Simulation summary

At the SevenNet-0 (machine-learned potential) level, Zn2Cd6S7Se (space group P3m1, No. 156) shows a lowest optical phonon at the zone centre (negative if imaginary) of 19.53 cm⁻¹.

According to PET-OMat-S (machine-learned potential), TaWCr2C4 (space group C2/m) has a lowest optical phonon at the zone centre (negative if imaginary) of -134.9 cm⁻¹.

At the PET-OMAD-S+D3(BJ) (machine-learned potential) level, C10H10Cl2HgN6O2 (space group P-1, No. 2) (at p = 3 GPa) shows a lowest optical phonon at the zone centre (negative if imaginary) of 25.35 cm⁻¹.

According to HSE, Sc2Ag2Cu2MgIn (space group P-4m2, No. 115) has a lowest optical phonon at the zone centre (negative if imaginary) of 47.22 cm⁻¹.

At the r²SCAN level, Sc4As3P (space group Pm-3m, No. 221) shows a lowest optical phonon at the zone centre (negative if imaginary) of 114.8 cm⁻¹.

At the HSE03 level, intermetallic YPd2Mg3 (space group P6/mmm, No. 191) shows a lowest optical phonon at the zone centre (negative if imaginary) of 77.06 cm⁻¹.

At the r²SCAN level, intermetallic Mo3Co3Pt2 (space group Pmm2, No. 25) shows a lowest optical phonon at the zone centre (negative if imaginary) of 66.04 cm⁻¹.

At the MACE-MPA-0 (machine-learned potential) level, Pt3Co4Ni (space group Pm) shows a lowest optical phonon at the zone centre (negative if imaginary) of 78.66 cm⁻¹.

At the PET-OMat-S+D3(BJ) (machine-learned potential) level, indium gallium telluride (In3GaTe4) (space group P3m1, No. 156) shows a lowest optical phonon at the zone centre (negative if imaginary) of 19.10 cm⁻¹.

According to PET-MAD-S 1.6 (machine-learned potential), Al7GaP2As6 (space group Pmm2, No. 25) has a lowest optical phonon at the zone centre (negative if imaginary) of 70.11 cm⁻¹.

At the MACE-MPA-0 (machine-learned potential) level, Cd4SSe2Te (space group P4/mmm, No. 123) shows a lowest optical phonon at the zone centre (negative if imaginary) of -54.84 cm⁻¹.

At the PET-OMat-S (machine-learned potential) level, AlNb4Mo5 (space group P4/mmm) shows a lowest optical phonon at the zone centre (negative if imaginary) of 44.95 cm⁻¹.

At the GGA-PBEsol level, intermetallic Be2Hf (space group P6/mmm, No. 191) (+1.5% uniaxial strain parallel to [11-20]) shows a lowest optical phonon at the zone centre (negative if imaginary) of 366.8 cm⁻¹.

At the PET-OMat-S (machine-learned potential) level, platinum palladium nickel germanide (PtPd2NiGe4) (space group Pm, No. 6) shows a lowest optical phonon at the zone centre (negative if imaginary) of 69.57 cm⁻¹.

At the vdW-DF-cx level, thallium sodium chloride (TlNa4Cl5) (space group Immm, No. 71) shows a lowest optical phonon at the zone centre (negative if imaginary) of 29.98 cm⁻¹.

At the PET-OMat-S (machine-learned potential) level, intermetallic LaCu2Ga (space group R-3m, No. 166) shows a lowest optical phonon at the zone centre (negative if imaginary) of 85.27 cm⁻¹.

According to SevenNet-l3i5 (machine-learned potential), nickel nitride (Ni4N3) (space group I4/mmm, No. 139) has a lowest optical phonon at the zone centre (negative if imaginary) of 63.91 cm⁻¹.

According to MACE-MPA-0 (machine-learned potential), intermetallic NiIr7 (space group I4/mmm, No. 139) has a lowest optical phonon at the zone centre (negative if imaginary) of 100.5 cm⁻¹.

According to CHGNet 0.3.0 (machine-learned potential), Ba3Ti2O3S4 (space group P63) has a lowest optical phonon at the zone centre (negative if imaginary) of 43.39 cm⁻¹.

At the MACE-MPA-0 (machine-learned potential) level, intermetallic Pd5Ni (space group P-62m, No. 189) shows a lowest optical phonon at the zone centre (negative if imaginary) of 80.31 cm⁻¹.

At the GGA-PBEsol level, intermetallic CoPt5Cu4 (space group P4/mmm, No. 123) shows a lowest optical phonon at the zone centre (negative if imaginary) of 43.62 cm⁻¹.

At the PET-MAD-S 1.6 (machine-learned potential) level, intermetallic Ta6VRu (space group I4/mmm, No. 139) shows a lowest optical phonon at the zone centre (negative if imaginary) of 104.0 cm⁻¹.

According to r²SCAN, MgS (space group P3m1) has a lowest optical phonon at the zone centre (negative if imaginary) of 21.73 cm⁻¹, a mean electronic relative permittivity of 3.760, a long-wavelength refractive index (mean over directions) of 1.939 and a birefringence (extraordinary less ordinary index) of 0.006. In the lab, MgS (B1, Fm-3m) shows a refractive index of 2.271 (at 589 nm). In the lab, MgS (rock salt, Fm-3m) shows an electronic permittivity of 5.1.

At the HSE level, intermetallic MoPt4 (space group R-3m, No. 166) shows a lowest optical phonon at the zone centre (negative if imaginary) of 39.60 cm⁻¹.